First-principles data

[SevenNet-0 (machine-learned potential)] VHf3N (Pm-3m, cubic): enthalpy of formation = -0.74 eV/atom
[DFT (r2SCAN)] BiSn2SbSe5 (Cm, monoclinic): enthalpy of formation = -0.34 eV/atom
[WC] SnNiAu (P4/nmm, tetragonal) (remark: doubtful: it includes the strain energy of another functional's geometry): enthalpy of formation = -0.17 eV/atom
[DFT (r2SCAN)] SnPdCa2 (P4/mmm, tetragonal): enthalpy of formation = -0.67 eV/atom
[r²SCAN-L] Mg3Sr (Fm-3m): enthalpy of formation = -0.01 eV/atom
[DFT (r2SCAN)] Ni3Cu3Li2 (Fmmm, orthorhombic): enthalpy of formation = 0.06 eV/atom
[DFT-PBEsol] CrB-type tungsten monoboride: enthalpy of formation = -0.41 eV/atom; vs expt.: WB (α, tetragonal Bg α-MoB-type, I41/amd): formation enthalpy = -63 kJ/mol (298 K)
[AM05] K2NaTaO8 (I-42m): enthalpy of formation = -1.56 eV/atom
[SevenNet-l3i5 (machine-learned potential)] SnMg2GeO6 (C2/m, monoclinic): enthalpy of formation = -1.95 eV/atom
[rSCAN] iron monosilicide (FeSi) (Pm-3m, cubic): enthalpy of formation = -0.21 eV/atom; vs expt.: FeSi (FeSi type, P213): formation enthalpy = -19.2 kcal/mol
[DFT (r2SCAN)] Mg2Cd3ZnS6 (C222): enthalpy of formation = -1.13 eV/atom
[optB86b-vdW] BiSbSe2Te (Cm, monoclinic) (remark: doubtful: it includes the strain energy of another functional's geometry): enthalpy of formation = -0.29 eV/atom
[MACE-MPA-0 (machine-learned potential)] Zr2PdCu3In2 (P-4m2): enthalpy of formation = -0.36 eV/atom
[DFT (LDA)] HfCuNiAl (F-43m): enthalpy of formation = -0.53 eV/atom
[PET-OMAD-S (machine-learned potential)] Al5AsSb4 (I-4m2, tetragonal): enthalpy of formation = -0.16 eV/atom
[rSCAN] Pt6MoNb (P-6m2, hexagonal) (remark: doubtful: it includes the strain energy of another functional's geometry): enthalpy of formation = -0.46 eV/atom
[DFT-PBEsol] AlAg2Lu3 (P-3m1, trigonal): enthalpy of formation = -0.34 eV/atom
[PET-OMAD-S (machine-learned potential)] Zn2CuY3 (P-3m1, trigonal): enthalpy of formation = -0.31 eV/atom
[rev-vdW-DF2] Sn4Sr (I4/mmm, tetragonal) (remark: doubtful: it includes the strain energy of another functional's geometry): enthalpy of formation = -0.21 eV/atom
[DFT (r2SCAN)] Al3Co2Cu (P4/mmm, tetragonal): enthalpy of formation = -0.44 eV/atom
[DFT (r2SCAN)] Ba5CaSr2Ta4O18 (P-6): enthalpy of formation = -3.24 eV/atom
[rVV10] GaIn3N3Sb (Cm, monoclinic) (remark: doubtful: it includes the strain energy of another functional's geometry): enthalpy of formation = 0.22 eV/atom
[DFT-PBEsol] LiAuF6 (R-3, rhombohedral): enthalpy of formation = -1.50 eV/atom
[DFT (r2SCAN)] CdAu2SiSe4 (I-42m, tetragonal): enthalpy of formation = -0.28 eV/atom
[r²SCAN+SOC] Zr2Mo3Al (R-3m): enthalpy of formation = -0.26 eV/atom
[DFT-PBEsol] RhIrMo2 (Pmm2, orthorhombic): enthalpy of formation = -0.28 eV/atom
[DFT (r2SCAN)] Rh2Zr (Fd-3m, cubic): enthalpy of formation = -0.65 eV/atom
[PET-OMat-S (machine-learned potential)] Au3Cr (Pm-3m, cubic): enthalpy of formation = 0.04 eV/atom
[DFT (LDA)] RhScLiSb (F-43m, cubic): enthalpy of formation = -0.93 eV/atom
[hybrid DFT (HSE06)] Zn6CdS7 (R3m, rhombohedral): enthalpy of formation = -0.93 eV/atom
[DFT-PBEsol] SrSbAs2 (C2/m, monoclinic): enthalpy of formation = -0.50 eV/atom
[PET-MAD-S 1.6+D3(BJ) (machine-learned potential)] BeSe (P-3m1): enthalpy of formation = -0.83 eV/atom